aqueous Ga-N scission with F⁻ as the etching species (Ga(OH)2(H2O)-NHGa(OH)2(H2O) cluster for GaN), 3 additional explicit H₂O, etchant at 1 mol L⁻¹, path starting with binding of the new group at the metal center
functional: ωB97M-V/SMD//B3LYP-D4
remark: this method missed its lab check; the metal has fewer neighbors than in many solids, so may react far more easily than its film; the metal may hold too few waters; ωB97M-V's barriers on metals are below measured ones; forms with a further bridge, which can be much lower, were left out
gas-phase electronic part of the Gibbs energy barrier at 25 °C: 71.8 kJ/mol
continuum solvation part of the Gibbs energy barrier at 25 °C: -12.8 kJ/mol
zero-point part of the Gibbs energy barrier at 25 °C: -7.6 kJ/mol
thermal enthalpy part of the Gibbs energy barrier at 25 °C: -1.2 kJ/mol
entropic (-TΔS) part of the Gibbs energy barrier at 25 °C: 2.6 kJ/mol

amorphous InGaZnO4 (cooled at 3 K/ps), O atom (bonded to 2 In, 1 Ga and 1 Zn; 2.53 Å from the defect) at an O vacancy (charge 0; the missing O was bonded to 1 In, 1 Ga and 2 Zn; nearest metals In at 1.5 Å, Ga at 1.8 Å, Zn at 2.2 Å, Zn at 2.7 Å and Ga at 3.5 Å)
functional: r²SCAN
remark: not checked against measurements; a learned potential made the glass; includes a lasting rearrangement of the glass; with the core hole its sign may differ
initial-state O 1s binding-energy shift (relative to its element's mean in the defect-free film): -0.33 eV
initial-state O 1s binding-energy shift (relative to the same atom without the defect): 0.11 eV

pair of neutral Rb and Rh atoms in vacuum, ΔE = E_pair − ΣE_atom, lowest electronic state identified
functional: scalar-relativistic LDA
remark: not checked against measurements
interaction energy (2.2 Å apart): -2.182 eV

electron-impact ion-pair formation from gas-phase AsOI giving AsO⁺ and I⁻
functional: r2SCAN-D4//ωB97X-D3(BJ)
remark: not checked against measurements
thermochemical threshold energy at 0 K: 7.84 eV

CH3N(C)CH2CN(CH2)CH3* → CH3N(C)CH2CN(CH)CH3* + H* on Ni(111)
functional: RPBE//rev-vdW-DF2
activation barrier from the adsorbed reactant: 0.64 eV

the aqueous oxidation of the Si-H bond of Si(OH)3-H by peracetic acid, 3 further explicit waters, etchant at 1 mol/L, multistep oxidation
functional: r2SCAN-D4/SMD//B3LYP-D4
remark: this method missed its lab check; in ωB97M-V/SMD it lies below a neighboring minimum, so is no barrier from that side
Gibbs energy of the first transition state relative to the separated reactants (Si-O forms and H transfer, 25 °C): 54.3 kJ/mol

gaseous Fe(CO)3(NH3), name: amminetricarbonyliron
functional: ωB97X-D3(BJ)
zero-point energy: 1.701 eV

a single Zr adatom on bare TiN(100)
functional: r2SCAN+rVV10
remark: the program warned about an electronic state
distance to the nearest N atom (at the easiest hop's saddle): 2.04 Å
height above the clean surface's outermost atom (at the easiest hop's saddle): 1.89 Å
Bader charge (at the easiest hop's saddle): 0.58 e
magnitude of its Hirshfeld spin moment (at the easiest hop's saddle): 0.36 μB

amorphous Ga-Zn oxide (Ga:Zn = 1:2), O atom (bonded to 1 Ga and 3 Zn; to 1 Ga and 2 Zn without the defect; 3.31 Å from the defect) at an O vacancy holding two H (charge 0; as two H on metals; the missing O was bonded to 2 Ga and 1 Zn; nearest metals Ga at 1.8 Å, Zn at 2.0 Å, Zn at 2.5 Å, Zn at 2.6 Å and Zn at 3.5 Å)
functional: r²SCAN
remark: such values missed their lab check; a learned potential made the glass; includes a lasting rearrangement of the glass
quadrupole coupling C_Q of ¹⁷O: 4.22 MHz
field-gradient asymmetry η: 0.38

pair of neutral Be and S atoms in vacuum, lowest unrestricted SCF solution located
functional: scalar-relativistic MP2
remark: less sure, as one determinant describes the pair poorly; unlike r2SCAN's
net number of unpaired spins (0.07 Å apart): 0.00

MoN (Pnma), Al on N's site
functional: RPBE on r2SCAN geometries
remark: not checked against measurements; the perfect host can distort, which makes this less sure
solution energy (against bulk Al and N2): 5.23 eV

Si, Au_Si–C_i complex, charge -2, Cs symmetry, local vibrational mode: the 2nd highest of 2
functional: HSE06 at r2SCAN's lattice
harmonic wavenumber (64-site cell, one k-point): 708 cm-1